Computed values

| formula | space group | method | result |
|---|---|---|---|
| TiCoRhIr | Pmmm | DFT-r2SCAN | first-neighbor distance r(Co–Ir) 2.62 Å; first-neighbor distance r(Ti–Rh) 2.62 Å |
| Y3Pt4Ge13 | Cc | DFT-r2SCAN | shortest Ge–Ge bond length 2.47 Å; first-neighbor distance r(Pt–Ge) 2.52 Å; first-neighbor distance r(Y–Ge) 2.99 Å |
| Sr2PdAu4Ga3 | P-4m2 | DFT-r2SCAN | first-neighbor distance r(Au–Ga) 2.53 Å; first-neighbor distance r(Pd–Au) 2.70 Å; first-neighbor distance r(Sr–Au) 3.34 Å |
| RbAgCu2I4 | I222 | r2SCAN+rVV10 | first-neighbor distance r(Cu–I) 2.44 Å; first-neighbor distance r(Ag–I) 2.85 Å; first-neighbor distance r(Rb–I) 3.68 Å |
| K3InCr2Cl9 | P-3m1 | r2SCAN+U+rVV10 | first-neighbor distance r(Cr–Cl) 2.47 Å; first-neighbor distance r(In–Cl) 2.62 Å; first-neighbor distance r(K–Cl) 3.47 Å |
| C20H13IO2S | P-1 | r2SCAN+rVV10 | first-neighbor distance r(C–H) 1.08 Å; first-neighbor distance r(C–O) 1.36 Å; shortest C–C bond length 1.37 Å; first-neighbor distance r(O–S) 1.50 Å; first-neighbor distance r(C–I) 2.10 Å |
| KTlAgCl3 | P2_1/m | r2SCAN+rVV10 | first-neighbor distance r(Ag–Cl) 2.54 Å; first-neighbor distance r(Tl–Cl) 3.04 Å; first-neighbor distance r(K–Cl) 3.06 Å |
| Ca3Pb(CO3)4 | R32 | DFT-r2SCAN | first-neighbor distance r(C–O) 1.29 Å; first-neighbor distance r(Ca–O) 2.31 Å; first-neighbor distance r(Pb–O) 2.59 Å |
| NaLiNbBr6 | P-31c | r2SCAN+rVV10 | first-neighbor distance r(Nb–Br) 2.58 Å; first-neighbor distance r(Li–Br) 2.69 Å; first-neighbor distance r(Na–Br) 2.92 Å |
| Ba6Pd2I3Cl | C2/m | r2SCAN+rVV10 | first-neighbor distance r(Ba–Pd) 3.15 Å; first-neighbor distance r(Ba–Cl) 3.28 Å; first-neighbor distance r(Ba–I) 3.58 Å |
| Mo2Mn3Ni | P6_3/mmc | DFT-r2SCAN | shortest Mn–Mn bond length 2.37 Å; first-neighbor distance r(Mn–Ni) 2.42 Å; first-neighbor distance r(Mo–Mn) 2.82 Å |
| Cs3Sm2TbS6 | C2/m | r2SCAN+rVV10 | first-neighbor distance r(Tb–S) 2.78 Å; first-neighbor distance r(Sm–S) 2.82 Å; first-neighbor distance r(Cs–S) 3.46 Å |